Computed values

reaction HOCl + SiH2(GeH3)2 → HCl + SiH(OH)(GeH3)2 in aqueous solution, non-ionized species at 1 mol·L⁻¹ in pure water, solvent not modeled explicitly; ωB97M-V/C-PCM//B3LYP-D4 (remark: checked against only a few measurements); Gibbs energy of reaction at 25 °C: -317.1 kJ/mol
rhombohedral perovskite lanthanum aluminate, pair made of a calcium-for-lanthanum substitution and a nitrogen-for-oxygen substitution, charge +2, atom: Ca with 1 N at 2.29 Å, 9 O at 2.34 to 2.87 Å and 1 Al at 2.88 Å, part of the defect; PBEsol ΔSCF on r2SCAN geometries (remark: such values missed their lab check, which had only other elements); core-level Ca 2p binding-energy shift (relative to Ca on La's site at charge -1): -0.51 eV
amorphous In-Ga-Zn-O (In:Ga:Zn = 2:1:2), O atom (bonded to 2 In and 1 Ga; 3.22 Å from the defect) at an O vacancy (charge 0; the missing O was bonded to 1 In, 1 Ga and 1 Zn; nearest metals Ga at 1.6 Å, In at 1.6 Å, Zn at 2.0 Å, In at 3.3 Å and Zn at 3.4 Å); r²SCAN (remark: not checked against measurements; a learned potential made the glass; with the core hole its sign may differ); initial-state O 1s binding-energy shift (relative to its element's mean in the defect-free film): -0.16 eV; initial-state O 1s binding-energy shift (relative to the same atom without the defect): -0.14 eV
the reaction Sc(Me-amd)Cp2* → Sc(CH3NC(CH3)NCH2)Cp2* + H* on Sc/Si-terminated ScSi(010) (axes c < a < b), Me-amd: N,N'-dimethylacetamidinate; harmonic transition-state theory on r2SCAN+rVV10//rev-vdW-DF2 (remark: the same calculation in rev-vdW-DF2 missed its lab check on barriers; further bonds break past the saddle); log10 of the reaction probability per collision from the gas (300 °C): 0.0
NiSi(010) (clean surface, Pnma indexing, b = shortest axis), surface Ni atom (bonded to 5 Si, and to Mg of the adsorbate; 0.1 Å below the adsorbate-free surface's top heavy atom) beside adsorbed MgCp2 (with a ligand detached from its metal), surface concentration Γ = 0.89 nm⁻²; r2SCAN on r2SCAN+rVV10 geometries (remark: the thin slab distorts; the surface is metastable, as it has a lower form; partly dissociated, with a bond stretched by over 18%; at best metastable, as a reacted form is lower); Bader charge of Ni (ground state): -0.58 e; Bader charge of Ni (with the core hole, counting its charge): -0.20 e
theta-alumina, pair made of a gallium-for-aluminum substitution and an oxygen monovacancy, charge -1, spin 1/2, on the Al site with 4 O at a mean 1.77 Å and the O site with 3 Al at a mean 1.79 Å, about C1 symmetry, nucleus: O with 3 Al at 1.88 to 1.94 Å and 1 Ga at 1.99 Å, 4.54 Å from the atom with the most spin; DD-PBE0 on HSE06 geometries; isotropic ¹⁷O hyperfine coupling a: -67.2 MHz; axial ¹⁷O hyperfine coupling b (A∥ = a + 2b): -6.49 MHz; quadrupole coupling eQVzz/h of ¹⁷O: -0.57 MHz; net spin on the atom (in its Voronoi cell): 0.045 electrons
triniobium aluminide (Nb3Al) (Pm-3n, No. 223), substrate-free layer, 0.64 nm thick, parallel to the (111) plane, 9 atomic layers, symmetric Al termination; r²SCAN (remark: this method missed its lab check on elements' work functions); work function: 3.93 eV
Ga-Zn-O in the amorphous phase (Ga:Zn at. ratio 1:5), O atom (neighbours Zn at 1.94 Å (which has 4 O), Zn at 1.95 Å (4 O), Zn at 2.00 Å (4 O), Zn at 2.16 Å (5 O)), quenched sample no. 7, free of defects, convolved with a 1 eV broadening function, energies calibrated on the observed peak of ZnO; r2SCAN with half a core hole (remark: not checked against measurements; a learned potential made the glass); peak cross-section of the O K-edge absorption (1st of 2 peaks): 1.15 Mb; peak cross-section of the O K-edge absorption (2nd of 2 peaks): 0.61 Mb
[Co(C7H4O3)(H2O)4](aq), octahedral, quartet, ligand bound by 1 carboxyl O and 1 phenolic O; ligand, in any protonation state: salicylate; B3LYP-D4/C-PCM with no outer waters; highest harmonic wavenumber: 3834 cm-1
HF-induced Si–Si bond scission in the silicon model cluster Si(OH)3–SiH(SiH3)2 in the aqueous phase, 3 extra explicit H2O, [etchant] = 1 M, associative pathway; ωB97M-V/C-PCM//B3LYP-D4 (remark: this method missed its lab check; the change with temperature is unreliable); log10 of the Eyring rate per bond in s⁻¹ (80 °C, 1 mol/L of etchant): 0.6
monoclinic (P21/c) Hf0.5Zr0.5O2 with uncompensated vacancies on 1.56% of the O sites, clamped to the polar phase's (111) plane at 0% biaxial strain, in its own lowest orientation, one quasi-random Hf16Zr16O63 cell; LDA (remark: not checked against measurements; the monoclinic phase is strongly distorted); energy relative to the polar Pca21 film: 63.3 meV per formula unit
elementary step CH2NH2* → CH2* + NH2* over Al/Cu-terminated η2-CuAl(001) with lattice axes ordered b < c < a; harmonic transition-state theory on r2SCAN+rVV10//rev-vdW-DF2 (remark: the same calculation in rev-vdW-DF2 missed its lab check on barriers); log10 of the forward rate constant in s⁻¹ (200 °C): -1.3; log10 of the forward rate constant in s⁻¹ (300 °C): 1.6; log10 of the forward rate constant in s⁻¹ (400 °C): 3.6; log10 of the backward rate constant in s⁻¹ (300 °C, per site at unit coverages): -2.0
(110) surface of tungsten, initially bare, with 7.1 hydrogen atoms added per square nanometer, recoil ejection of H from the surface, PKA: outermost H with 3 H–W bonds to the surface, E_PKA = 3.254 eV, direction: outward normal, cell: 0.85 nm², temperature: 0 K, one trajectory; r2SCAN molecular dynamics; greatest force pulling the H back: 2.10 eV/Å; rise of the H at the greatest force: 0.89 Å; angle of its flight from the normal (as the H comes clear): 22 degrees; kinetic energy of its lateral motion (as the H comes clear): 0.02 eV; kinetic energy of the slab (as the H comes clear): 0.01 eV; largest displacement in the slab (as the H comes clear): 0.05 Å
solid MgO (Fm-3m), etch reaction MgO(s) + 2 CH3SH(g) → Mg(SCH3)2(g) + H2O(g); RPBE//r2SCAN+rVV10 (remark: only r2SCAN+rVV10 has a lab check's verdict); overall reaction energy per atom removed: 2.29 eV
hydroxylated (-111) surface of monoclinic HfO2 (2.3 terminal OH/nm², 2.3 bridging OH/nm², 2.3 H2O/nm²), Ta atom (in C8H24N4Ta; bonded to 4 N, and to 2 O of the surface) of the adsorbed product of the step O-H* + Ta(NMe2)5 → O-Ta(NMe2)4* + HNMe2, surface concentration Γ = 0.76 nm⁻²; PBEsol ΔSCF on r2SCAN+rVV10 geometries (remark: its lab check passed, but had no case like this; its calibration, in a metal, may not carry over; the product may have lower forms; less sure for a transition metal in a compound); core-level Ta 4f7/2 binding energy (from the vacuum level of the adsorbate-free surface, calibrated to one measured line): 29.65 eV
one Nb atom on a substrate-free 1T-SnS2 single layer with an isolated S vacancy in the upper atomic plane of S; rev-vdW-DF2 on r2SCAN+rVV10 geometries (remark: not checked against measurements; may not be converged; a trap on the path costs more to leave; from below, a trap on the path costs more to leave); barrier to pass through the sheet from where it lands (from above): 0.30 eV; barrier to pass through the sheet from where it lands (from below): 1.30 eV
tetragonal (P42/nmc) Hf0.5Zr0.5O2 with Tb on 6.25% of the cation sites and compensating vacancies on 1.56% of the O sites, stress-free, one quasi-random Hf15Zr15Tb2O63 cell; PBEsol (remark: the same calculation in r2SCAN+rVV10 missed its lab check; functionals disagree widely); mean static permittivity (at fixed strain): 49.4; lowest principal static permittivity (at fixed strain): 22.6; middle principal static permittivity (at fixed strain): 56.4; highest principal static permittivity (at fixed strain): 69.4
association complex formed by NiCl2 and Zn(C2H5)2 in the gas phase before they exchange ligands to yield Ni(C2H5)Cl and Zn(C2H5)Cl, triplet spin state; ωB97M-V//ωB97X-D3(BJ) (remark: not checked against measurements); enthalpy at 298 K relative to the separated reactants: -30.2 kJ/mol
bare anatase TiO2(101), Cl atom (bonded to Al) of intact adsorbed AlCl3, coverage 0.86 per nm²; r2SCAN on r2SCAN+rVV10 geometries; Bader charge of Cl (ground state): -0.80 e; Bader charge of Cl (with the core hole, counting its charge): 0.05 e; adsorbate's gain of Bader electrons with the core hole (which overstates the charge transfer): 0.13
single Pb atom adsorbed on Rh(110); transition-state theory on RPBE with PBEsol's prefactor (remark: the same calculation in r2SCAN+rVV10 missed its lab check on barriers; the prefactor is assumed, and may be tenfold off); rate per path of exchange with a surface atom (25 °C): 0.00063 s⁻¹; rate per path of exchange with a surface atom (100 °C): 0.73 s⁻¹; rate per path of exchange with a surface atom (250 °C): 2300 s⁻¹; rate per path of exchange with a surface atom (400 °C): 200000 s⁻¹
C-type yttrium oxide, pair made of a nitrogen-for-oxygen substitution and a nitrogen-for-oxygen substitution, charge +2, spin 1, about C2 symmetry, nucleus: O with 4 Y at 2.28 to 2.32 Å, 2.92 Å from the atom with the most spin, mean of 2 alike; PBEsol on HSE06 geometries; isotropic ¹⁷O hyperfine coupling a: -1.82 MHz; axial ¹⁷O hyperfine coupling b (A∥ = a + 2b): -1.66 MHz; quadrupole coupling eQVzz/h of ¹⁷O: -0.83 MHz; net spin on the atom (in its Voronoi cell): 0.021 electrons
clean Ir(111) surface, C atom (bonded to 3 H and C; C-C 1.49 Å; one of 4 alike) of intact adsorbed Ir(acac)3, surface concentration Γ = 0.63 nm⁻²; r2SCAN ΔSCF on r2SCAN+rVV10 geometries (remark: not checked against measurements); core-level C 1s binding-energy shift (relative to C bonded to 3 H and C in gaseous Ir(acac)3, after adding the adsorbate-free surface's work function): 0.01 eV; initial-state part of the C 1s shift (relative to C bonded to 3 H and C in gaseous Ir(acac)3, after adding the adsorbate-free surface's work function): 1.74 eV; final-state (screening) part of the C 1s shift (relative to C bonded to 3 H and C in gaseous Ir(acac)3, after adding the adsorbate-free surface's work function): -1.73 eV
bare GaAs(110), O atom (bonded to Ru) of intact adsorbed RuO4, coverage 0.74 per nm²; r2SCAN ΔSCF on r2SCAN+rVV10 geometries (remark: its lab check passed, but had no case like this; partly dissociated, with a bond stretched by over 18%; a bond of the surface opens; less sure, as electrons probably drifted into a level that the hole pulls down); core-level O 1s binding energy (from the vacuum level of the adsorbate-free surface, calibrated to one measured line): 535.49 eV
hydrogen-terminated silicon (110) surface (one H per topmost atom) after uptake of 0.8 HCl per square nanometer, recoil ejection of SiCl from the surface, SiCl group with 3 Si–Si bonds to the solid and its Si at 2.59 Å below the outermost atom, launched as a whole with 10.49 eV along the outward normal, 1.25 nm² surface cell, T = 0 K, single trajectory; r2SCAN molecular dynamics; kinetic energy of the SiCl along the normal (at 120.4 fs): 0.31 eV; kinetic energy of the SiCl along the normal (at 182 fs): 0.15 eV
hafnium carbide (HfC) (Fm-3m, No. 225), one Cl atom captured by the C monovacancy, Cl coordination: 6 Hf, incl. E_f(V_C) vs. elemental C, Cl source: Cl2 gas; RPBE on rescaled r2SCAN geometries (remark: not checked against measurements); solution energy (without zero-point energy): 0.94 eV; solution energy (with zero-point energy from r2SCAN): 0.99 eV
chromium at the coincidence-lattice interface between Ru(0001) and the Si-terminated (111) face of cubic 3C-SiC, A = 0.76 nm² per solute, coincidence lattice of 4:3 surface meshes, azimuthal rotation 30°, SiC strained by 1.4% and 1.4%; PBEsol (remark: the same calculation in r2SCAN missed its lab check; an idealized interface, with no sites tried inside the SiC; includes a transfer of charge that parted faces wouldn't have); Rice-Wang change in the work of separation per solute atom (negative if embrittling) (solute on the SiC fracture surface): 0.55 eV
GaN(0001), with three F for every four top Ga atoms, reaction Ga* + F* + Ga(NMe2)3(g) → Ga(NMe2)* + GaF(NMe2)2(g) at a top Ga atom (originally bonded to 3 N and 3 F), 1.40 nm² cell; RPBE//r2SCAN+rVV10 (remark: not checked against measurements; the polar slab has an unscreened field); reaction energy of the ligand's uptake: -0.40 eV
amorphous In-Ga-Zn-O (In:Ga:Zn = 2:3:1), Zn atom (bonded to 4 O; 3.44 Å from the defect) at an O vacancy holding two H (charge 0; as two H on metals; the missing O was bonded to 2 In and 1 Ga; nearest metals Ga at 1.8 Å, In at 2.1 Å, In at 2.5 Å, Ga at 3.0 Å and Zn at 3.0 Å); LAK on r2SCAN geometries (remark: such values missed their lab check; a learned potential made the glass); quadrupole coupling C_Q of ⁶⁷Zn: 6.6 MHz
cleavage of the Si–N bond of the silicon nitride cluster model SiF3-NHSiH3 by H3PO4 in aqueous solution, 4 extra explicit H2O, [etchant] = 1 M, associative pathway; PBE0-D3(BJ)/SMD//B3LYP-D4 (remark: this method missed its lab check); Gibbs energy of the first transition state relative to the separated reactants (Si-O forms, 25 °C): 23.1 kJ/mol; Gibbs energy of the first intermediate relative to the separated reactants (adduct, 25 °C): -3.0 kJ/mol; Gibbs energy of the second transition state relative to the separated reactants (H transfer, 25 °C): 13.8 kJ/mol; Gibbs energy of the second intermediate relative to the separated reactants (adduct, 25 °C): -7.8 kJ/mol; Gibbs energy of the third transition state relative to the separated reactants (Si-O forms, 25 °C): 13.4 kJ/mol; Gibbs energy of the third intermediate relative to the separated reactants (adduct, 25 °C): -32.5 kJ/mol
aqueous cleavage of the Si-O bond of Si-OH at a corner of the cube Si8O12, whose other corners bear H (a cluster model of SiO2) by HF2⁻, 3 extra explicit H2O, [etchant] = 1 M, associative pathway; ωB97M-V/SMD//B3LYP-D4 (remark: this method missed its lab check); electronic energy of the product complex relative to the separated reactants: -29.3 kJ/mol
the reaction Ru(EtCp)2* → Ru(cyclo[C(CH2CH3)CCHCHCH])(EtCp)* + H* on Ru(10-15) precovered with 5.9 NH per nm², 1.69 nm² cell; harmonic transition-state theory on rev-vdW-DF2 (remark: this method missed its lab check on clean surfaces' barriers; the layer rearranges into a higher form than its reference, and a lower one may exist; an adsorbate's ring lies on the surface, and has nearly left its metal; an adsorbed state may be short-lived; the search may have missed a lower arrangement of the layer; the barrier may be too low, as DFT didn't follow the whole path; may be too fast, as any rise to the separated fragments isn't counted); log10 of the forward rate constant in s⁻¹ (200 °C): 10.5; log10 of the forward rate constant in s⁻¹ (300 °C): 11.0; log10 of the forward rate constant in s⁻¹ (400 °C): 11.3
a Si dangling bond (backed by three C) near the interface of SiO2 on 4H-SiC(11-20), 0.8 Å into the 4H-SiC from interface 1, total charge 0, reaction: Si-H + H′2 → Si-H′ + HH′; HISS (remark: one path at one site in one model; an end point may not be fully relaxed; the same calculation in HSE06 missed its lab check); forward barrier: 2.78 eV